First-principles data

compound; space group; case; method; remark; result
hexagonal Sm₃Sc₃Pd₂Pt; P6̄2m, No. 189; -; a learned potential, on a structure that the potential relaxed and DFT didn't; -; "mean atomic volume of the structure optimised with a machine-learned potential and not with DFT 22.97 A^3/atom; E_f (MLIP energy and geometry, not DFT-relaxed) -0.710 eV atom⁻¹; machine-learned force field energy above the hull of competing phases (MLFF-optimised geometry, not optimised by DFT) 31 meV/atom"
orthorhombic titanium disulfide; Immm, No. 71; -; DFT (PBE); -; magnetization M 0.00 μB/atom
Gd3Rh4As4; Pmmm; -; r2SCAN meta-GGA; the magnetic order is undecided; magnetization M 1.93 μB/atom
trigonal NiZnSb₂; P3̄m1, No. 164; -; r2SCAN meta-GGA; -; volume per atom 19.7 A^3/atom
tetragonal BaYbSbH; P4/nmm, No. 129; -; r²SCAN+rVV10; -; volume per atom 26.4 A^3/atom
BaTiF6; R-3m; -; r2SCAN meta-GGA; -; "crystal density 4.34 g/cm3; energy relative to competing phases -96 meV/atom; cohesive energy 5.47 eV atom⁻¹"
purple gold (AuAl₂); -; (331) surface; DFT (PBE); -; work function φ 4.40 eV
tetragonal ZrCu₅Sb; P4/nmm, No. 129; -; the learned potential PET-MAD, at its own relaxed structure and not DFT's; -; "volume after relaxation with a machine learning potential 14.71 A^3/atom; MLIP formation energy (MLIP-relaxed structures) -0.176 eV atom⁻¹; MLIP energy above competing phases (MLIP-relaxed structures) 58 meV/atom"
Ba3Rh7B6; F222; (110) surface; r2SCAN meta-GGA; -; surface energy 1.17 J/m^2
cubic Co₄P₆N₁₂S (100); I4̄3m, No. 217; -; r2SCAN meta-GGA; -; surface energy 2.14 J/m^2
tetragonal MgNiSi (001); P4/nmm, No. 129; -; learned potential, on a structure that it relaxed and DFT didn't; -; "machine-learning force field (MLFF) adsorption energy ΔE_ads of H at a geometry relaxed only with the MLFF -0.31 eV; CH₃ adsorption energy from a machine learning potential (structure relaxed with that potential, not DFT) 0.47 eV; adsorption energy difference (H minus CH₃) from a machine-learning interatomic potential at its own optimized geometry without DFT reoptimization -0.78 eV"
cubic LaY₃; Pm3̄m, No. 221; -; DFT (PBE); -; enthalpy of formation 0.03 eV atom⁻¹
hexagonal La₃PdAg₂In₃; P6̄2m, No. 189; -; DFT (PBEsol); -; enthalpy of formation -0.57 eV atom⁻¹
TlGaF4; Pnma; -; r²SCAN+rVV10; -; enthalpy of formation -2.67 eV atom⁻¹
hexagonal Y₃IrPt₂Sn₃; P6̄2m, No. 189; -; r2SCAN meta-GGA; -; volume per atom 21.5 A^3/atom
rhombohedral RbLaSe₂; R3̄m, No. 166; substitutional arsenic on the selenium site (AsSe); the study of a defect (r²SCAN, against HSE06's band edges, with one trapped carrier's self-interaction removed); -; "defect formation enthalpy at mid-gap EF under the growth conditions most favourable to the defect 0.99 eV; photon energy at the emission maximum 1.10 eV; classical energy barrier to non-radiative capture at the defect 0.65 eV"
cubic La₄Rh₇Tl₆; Im3̄m, No. 229; -; r2SCAN meta-GGA; -; "crystal density 11.22 g/cm3; energy relative to competing phases 88 meV/atom; cohesive energy 4.33 eV atom⁻¹; electronic density of states at the Fermi level N(EF) 0.61 per eV per atom"
1000 °C-grown cubic BN (anion share 1) Be-doped to 10^17.1 cm⁻³; -; -; VASP (PBEsol with hybrid band edges); -; acceptor energy level 0.378 eV
MnNi5; P2/m; -; r2SCAN meta-GGA; -; "largest atomic magnetic moment 3.56 μ_B; μ0M 1.28 T; magnitude of the spin polarization at the Fermi level 62 %; ferromagnetic stabilization energy relative to the lowest competing magnetic order 12 meV per magnetic atom"
zirconium tin carbide MAX phase; P6₃/mmc, No. 194; -; r²SCAN+rVV10; -; enthalpy of formation -0.92 eV atom⁻¹
tetragonal SrSnN₂; I4̄2d, No. 122; -; the study of doping limits (r²SCAN, against HSE06's band edges); -; "EF − EV at the p-type doping limit 0.50 eV; n-type doping limit below the conduction band minimum -0.35 eV; higher of the two doping limits, each measured into the gap from its band edge 0.50 eV"
tetragonal SiPoO₄; I4₁/amd, No. 141; -; r2SCAN meta-GGA; -; "crystal density 6.72 g/cm3; energy relative to competing phases 31 meV/atom; cohesive energy 5.06 eV atom⁻¹"
−2% strained Cu₃Pt/Cu(111) surface at 50 °C; -; -; VASP (RPBE); -; "minimum energy change for swapping with a second-layer atom 0.19 eV; metal–adsorbate stretching frequency of CO adsorbed atop 449 1/cm; desorption temp. 284 K; degree of surface coverage by CO 0.25 ML"
rhombohedral YSbO₃ (0001); R3̄, No. 148; -; r²SCAN+rVV10; -; "IE (semilocal DFT) 5.68 eV; depth of the conduction band minimum below the vacuum level in semilocal DFT 2.07 eV"